| Formula | Space group | System | Theory | Remark | Result |
|---|---|---|---|---|---|
| FeB-type HfSi | Pnma | - | r2SCAN | - | DOS within ~0.2 eV of E_F 0.208 states/eV per atom; G_Hill 104.4 GPa; VRH Young's modulus 257.9 GPa; Poisson's ratio (Hill) 0.235; polycrystalline P-wave velocity 5.450 km/s; S-wave velocity of the polycrystalline material 3.205 km/s |
| 2H-NbSe2 | P63/mmc | +4.5% uniaxial strain along [1-100] | optB88-vdW | - | DOS within ~0.2 eV of E_F 1.012 states/eV per atom; strain energy 16.32 meV per atom; longitudinal stress in uniaxial tension (+) or compression (−) 5.076 GPa |
| Pb3CdS4 | No. 74 | - | r2SCAN | - | calculated band-gap energy 1.05 eV |
| CaLa2ZrO6 | R-3 | - | DD-r2SCANH | - | calculated E_g^dir 6.812 eV; median energy of optical transitions 10.91 eV |
| Sc6TeO12 | No. 148 | under 4 GPa | HSE06 | - | onset of the high-absorption region (α ≥ 10/μm) 6.628 eV; spectral reflectance at 589 nm 10.48 %; 589 nm refractive index 1.958; optical constant k at λ = 589 nm 0.000; 193 nm refractive index 2.464; optical constant k at λ = 193 nm 0.111 |
| LuSiNO2 | No. 74 | - | SevenNet-l3i5 (machine-learned potential) | - | heat of formation -2.30 eV per atom |
| Cd2Ge3O8 | No. 12 | +1.2% strain applied along the [100] axis | r2SCAN | - | lattice parameter along the a axis 11.03 Å; b lattice parameter 5.853 Å; cell length c 4.938 Å; ρ_calc 6.333 g/cm³; avg. NN distance r_NN 1.938 Å; shortest bond length from O to its first coordination sphere 1.864 Å |
| Ga2As2Se3Te3 | No. 10 | -1% strain applied along the [010] axis | r2SCAN | - | V/N 26.0 Å3/atom |
| GePb5C5Sn | No. 25 | - | r2SCAN+rVV10 | - | heat of formation 1.17 eV per atom |
| Ni2GeSi | P4/nmm | -1.5% biaxial strain in the (001) plane | PET-OMat-S (machine-learned potential) | - | strain energy 4.149 meV per atom; half-trace of the in-plane stress tensor (compression negative) -3.630 GPa |
| Mg2Co2Sn | No. 127 | - | r2SCAN | doubtful | V/N 17.0 Å3/atom |
| YbIn2O4 | No. 12 | at the lattice parameters of YbFe2O4 | HSE06 | 4f levels left out | calculated band-gap energy 2.36 eV |
| Fe6CoMn2Ni3 | No. 99 | at the lattice parameters of Fe6CoPt2Ni3 | PBEsol | doubtful | DOS within ~0.4 eV of E_F 1.175 states/eV per atom; spin polarization near the Fermi level -29.15 %; largest on-site spin moment 2.738 μ_B |
| Sc2O3 | No. 167 | - | MACE-MPA-0+D3(BJ) (machine-learned potential) | - | structural energy difference relative to the C2/m form -45.04 meV per atom |
| LaAu2AlO4 | C2/m | - | PBEsol | - | V/N 14.7 Å3/atom |
| Ag3In2Sn2 | No. 107 | -1% isotropic strain within the (001) plane | PBEsol | - | calculated band-gap energy 0.00 eV |
| Mo3TaSe8 | P-3m1 | - | rev-vdW-DF2 | - | heat of formation -0.53 eV per atom |
| Cd2Zn3Se3Te2 | R3m | - | HSE06 | - | lattice parameter along the a axis 4.270 Å; cell length c 52.74 Å; ρ_calc 5.463 g/cm³; avg. NN distance r_NN 2.581 Å; shortest bond length from Se to its first coordination sphere 2.463 Å; longest Se–X distance (X = first-shell neighbor) 2.659 Å |
| Pb2SnZr3O9 | No. 65 | - | PBEsol | - | median energy of optical transitions 5.519 eV |
| In3Al3P4As2 | No. 156 | +1% isotropic strain within the (0001) plane | PBEsol | - | average electron effective mass 0.09 m₀ |
| Mn3AsCl2Br | No. 6 | ε_biax = -1.5% in the (010) plane, all other strains zero | PBEsol+DMFT | - | calculated band-gap energy 1.36 eV |
| Co4PtPd4 | No. 139 | - | GAM | - | DOS within ~0.2 eV of E_F 0.865 states/eV per atom; spin polarization near the Fermi level -58.45 %; largest on-site spin moment 2.013 μ_B |
| Al3N2As | No. 119 | -0.75% isotropic strain within the (001) plane | PBEsol | - | DOS within ~0.2 eV of E_F 0.145 states/eV per atom; strain energy 0.161 meV per atom; half-trace of the in-plane stress tensor (compression negative) -0.235 GPa |
| La2Au6Al | P-3m1 | - | PBEsol | - | c44 32.66 GPa; Poisson's ratio (Hill) 0.397; polycrystalline P-wave velocity 3.252 km/s; S-wave velocity of the polycrystalline material 1.347 km/s; Debye temperature Θ_D from the average sound velocity 164.6 K |
| CaMg5As4 | No. 164 | +2% isotropic strain within the (0001) plane | HSE06 | - | relative change in the (0001) interplanar spacing -1.149 % |
| Pd2Cu2Sn | C2/m | +3% biaxial strain in the (001) plane, other dimensions held | WC+SOC | - | DOS within ~0.2 eV of E_F 0.419 states/eV per atom |
| BaCaAg2Te2F2 | P4mm | on the lattice of BaSrAg2Te2F2 | GW (G0W0 from PBEsol) | - | calculated E_g^dir 2.047 eV |
| BaAl2In2O7 | P63/m | at 4.5 GPa | r2SCAN | - | calculated E_g^dir 3.920 eV |
| InAl4As4Sb | I-4m2 | +0.8% biaxial strain in the (001) plane | HSE06 | - | V/N 25.3 Å3/atom |
| HfO2 | P42/nmc | +1.6% uniaxial strain along [110], other dimensions held | r2SCAN | doubtful: two programs disagree under PBEsol | strain energy 4.185 meV per atom |
| ZrAu5Ag2 | No. 139 | - | EAM (force field) | - | V/N 18.0 Å3/atom |
| In4N2PAs | No. 38 | - | PET-MAD-S 1.6 (machine-learned potential) | - | energy relative to the ordered Pmm2 structure -6.711 meV per atom |